Q: What does r2SCAN+U give for quadruple perovskite CaCu3Mn4O12?
A: The Pugh's ductility index (B/G) is 1.67, the longitudinal speed of sound is 8.32 km s⁻¹, the transverse elastic wave velocity v_t is 4.80 km s⁻¹, the average speed of sound is 5.33 km s⁻¹, the Debye temperature θ_D is 754 K and the minimum lattice contribution to the thermal conductivity is 2.3 W m⁻¹ K⁻¹.

Task: estimate the r2SCAN+U result for Fe2PtO6 (Pnnm).
Answer: largest on-site spin moment (sphere-integrated) 3.63 Bohr magnetons and energy of the most stable non-altermagnetic spin configuration with respect to the most stable altermagnetic one -2.6 meV per magnetic atom